Calculated properties

| Compound | Space group | Case | Functional | Remark | Result |
|---|---|---|---|---|---|
| Zn/Hf co-doped rocksalt AlN with 12.5% Zn and 12.5% Hf on the cation sites | - | stress-free, one quasi-random Al36Zn6Hf6N48 cell | r2SCAN+rVV10 | this method missed its lab check | energy relative to the wurtzite phase 254.9 meV per formula unit |
| the reaction CHC(O)O* → CC(O)O* + H* on Ru(10-15) | - | - | optB88-vdW//rev-vdW-DF2 | not checked against measurements | reaction energy (each species adsorbed separately) -0.59 eV |
| gas-phase oxidative addition Ru(cymene) + H2O → RuH(cymene)(OH) | - | cymene: p-cymene | ωB97X-D3(BJ) | - | O-H distance (broken bond, in the product) 2.49 Å; O-H Mayer bond order (broken bond, in the product) 0.00; Ru-O distance (new bond in the product) 1.92 Å; Ru-O Mayer bond order (new bond in the product) 0.92; Ru-H distance (new bond in the product) 1.62 Å; Ru-H Mayer bond order (new bond in the product) 0.93 |
| −3.0% in-plane-strained GaN(10-10) with no spectator adsorbates | - | reaction H* + H* → H2(g) (recombinative desorption) at two bonded surface atoms (Ga-H and N-H), 1.24 nm² cell | r2SCAN+rVV10 | - | Bader charge of the reacting Ga atom at the transition state 1.65 e; Bader charge of the reacting N atom at the transition state -1.61 e |
| amorphous In2O3 | - | In atom (bonded to 5 O; 3.63 Å from the defect) at an O vacancy holding two H (charge 0; as two H on metals; the missing O was bonded to 4 In; nearest metals In at 2.0 Å, In at 2.2 Å, In at 2.3 Å, In at 2.6 Å and In at 3.7 Å) | HSE06 on r2SCAN geometries | such values missed their lab check, which had only other elements; a learned potential made the glass | quadrupole coupling C_Q of ¹¹⁵In -146 MHz |
| a 6-atom Ru cluster on monolayer WS2 | - | lowest form found, unreacted with the surface | rev-vdW-DF2 | the same calculation in r2SCAN+rVV10 missed its lab check; its magnetic state differs between methods | binding energy per atom against isolated adatoms (positive if bound) 1.61 eV; energy to detach one atom as an isolated adatom 2.22 eV; energy per atom relative to the bulk metal 2.68 eV; binding energy per atom against free atoms (positive if bound) 4.48 eV; energy to split into adsorbed clusters of 3 and 3 atoms 3.43 eV |
| detachment of acac from SiH in SiHOC(CH3)(CHC(CH3)(O))* on Ir(211), with both fragments remaining adsorbed | - | acac: acetylacetonate | optB88-vdW//rev-vdW-DF2 | not checked against measurements | reaction energy (each species adsorbed separately) -0.43 eV |
| diamond cubic Si | Fd-3m | B_Si, charge -1, no free-carrier scattering, 1e20 defects/cm³ | HSE06 (partly with r2SCAN force constants) + T-matrix and Boltzmann transport | the same calculation in r2SCAN missed its lab check on dopants that give free carriers | lattice thermal conductivity at 300 K (free paths limited by boundaries to 20 nm) 15.3 W/(m K); lattice thermal conductivity at 300 K (free paths limited by boundaries to 100 nm) 34.2 W/(m K); lattice thermal conductivity at 300 K (free paths limited by boundaries to 1000 nm) 67.8 W/(m K) |
| dissociative electron ionisation of an isolated HO2 molecule into OH⁺, atomic oxygen and 2 outgoing electrons | - | parent molecule: hydroperoxyl radical | B2GP-PLYP-D3(BJ)//ωB97X-D3(BJ) | not checked against measurements | thermochemical threshold energy at 0 K 15.56 eV |
| dissociative electron ionisation of an isolated AsOF molecule into AsF⁺, atomic oxygen and 2 outgoing electrons | - | - | r2SCAN-D4//ωB97X-D3(BJ) | not checked against measurements | thermochemical threshold energy at 0 K 15.00 eV |
| SiCl3OCH(CH3)2 adsorbed on Si-terminated C54-TiSi2(111) | - | - | detailed balance with unit sticking on r2SCAN+rVV10//rev-vdW-DF2 | the same calculation in rev-vdW-DF2 missed its lab check on binding energies | log10 of the desorption rate constant in s⁻¹ (200 °C) 11.8; log10 of the desorption rate constant in s⁻¹ (300 °C) 12.7; log10 of the desorption rate constant in s⁻¹ (400 °C) 13.3 |
| amorphous SiO2 with 4.1 OH per nm² | - | reaction O-H* + RuCpEt(CO)2 → O-Ru(C5H5)(CO)2* + C2H6 (RuCpEt(CO)2 = dicarbonyl(cyclopentadienyl)(ethyl)ruthenium) at a full inhibitor layer of (dimethylamino)trimethylsilane (bound by SiMe3(NMe2) + H* → SiC3H9* + C2H7N; 2.8 per nm²), 1.45 nm² cell, gas at 10 Pa | transition-state theory on r2SCAN+rVV10 | not checked against measurements; from a constrained structure, not a true saddle; one patch of a glass that a learned potential made; the slab has a lower form; with estimated vibrations | log10 of the prefactor of the reaction from the adsorbed state in s⁻¹ (250 °C) 12.8; log10 of the rate constant of the reaction from the adsorbed state in s⁻¹ (250 °C) -23.4 |
| the gas-phase dissociative ionization e⁻ + WCl(NH2) → WCl + NH2⁺ + 2 e⁻ | - | - | r2SCAN-D4//ωB97X-D3(BJ) | not checked against measurements; a ground state's spin is unsure | thermochemical threshold energy at 0 K 15.16 eV |
| a-In–Ga–Zn–O with cation ratio In:Ga:Zn = 5:1:6 | - | In atom (bonded to 6 O at 2.10 to 2.35 Å) (the lower in coupling of 2 such), defect-free, quenched sample 2 | DFT-r2SCAN | such values missed their lab check, which had only other elements; a learned potential made the glass | quadrupole coupling C_Q of ¹¹⁵In 192 MHz; field-gradient asymmetry η 0.73 |
| interstitial O in a non-crystalline In-Ga-Zn mixed oxide (In:Ga:Zn = 2:1:3 by moles of metal) | - | charge -1, with O bonded to In at 2.10 Å, In at 2.13 Å | DFT-r2SCAN | a learned potential made the glass | Bader charge of that O -0.84 e |
| dissociative electron ionisation of an isolated PtCl(CO)2 molecule into Pt(CO)2⁺, atomic chlorine and 2 outgoing electrons | - | - | ωB97M-V//ωB97X-D3(BJ) | not checked against measurements | thermochemical threshold energy at 0 K 10.85 eV |